Calculated properties

According to r²SCAN+rVV10, Ru2I3Br3 in No. 6 has a small-sphere absorption in water over the 400–700 nm range of 13 μm²/μm³ and a small-sphere absorption in water over the 700–1350 nm range of 1.7 μm²/μm³.

At the r2SCAN meta-GGA level, Rh5PdIn6 in No. 65 shows a small-sphere absorption in water over the 400–700 nm range of 21 μm²/μm³ and a small-sphere absorption in water over the 700–1350 nm range of 8.3 μm²/μm³.

According to r2SCAN meta-GGA, ZrIrPdSn in No. 216 has a small-sphere absorption in water over the 400–700 nm range of 12 μm²/μm³ and a small-sphere absorption in water over the 700–1350 nm range of 6.8 μm²/μm³.

At the r²SCAN+rVV10 level, BaCd2SbP in P3m1 shows a small-sphere absorption in water over the 400–700 nm range of 7.1 μm²/μm³ and a small-sphere absorption in water over the 700–1350 nm range of 0.92 μm²/μm³.

At the r2SCAN meta-GGA level, CuAu3ZnGa in No. 11 shows a small-sphere absorption in water over the 400–700 nm range of 16 μm²/μm³ and a small-sphere absorption in water over the 700–1350 nm range of 2.6 μm²/μm³.

At the r2SCAN meta-GGA level, La3Ga4Si4 in No. 12 shows a small-sphere absorption in water over the 400–700 nm range of 14 μm²/μm³ and a small-sphere absorption in water over the 700–1350 nm range of 4.9 μm²/μm³.

According to r2SCAN meta-GGA, BaRhSn5 in No. 123 has a small-sphere absorption in water over the 400–700 nm range of 13 μm²/μm³ and a small-sphere absorption in water over the 700–1350 nm range of 3.9 μm²/μm³.

According to r²SCAN+rVV10, Sc6Sn2BiTe3 in C2/m has a small-sphere absorption in water over the 400–700 nm range of 15 μm²/μm³ and a small-sphere absorption in water over the 700–1350 nm range of 5.6 μm²/μm³.

According to r²SCAN+rVV10, Sr3Pt4Sb4 in Immm has a small-sphere absorption in water over the 400–700 nm range of 19 μm²/μm³ and a small-sphere absorption in water over the 700–1350 nm range of 10 μm²/μm³.

According to r2SCAN meta-GGA, V2IrSi in No. 71 has a small-sphere absorption in water over the 400–700 nm range of 10 μm²/μm³ and a small-sphere absorption in water over the 700–1350 nm range of 3.6 μm²/μm³.

According to r2SCAN meta-GGA, Sc5MgRh4 in No. 123 has a small-sphere absorption in water over the 400–700 nm range of 23 μm²/μm³ and a small-sphere absorption in water over the 700–1350 nm range of 6.5 μm²/μm³.

According to r2SCAN meta-GGA, Y5SnS4 in No. 87 has a small-sphere absorption in water over the 400–700 nm range of 21 μm²/μm³ and a small-sphere absorption in water over the 700–1350 nm range of 20 μm²/μm³.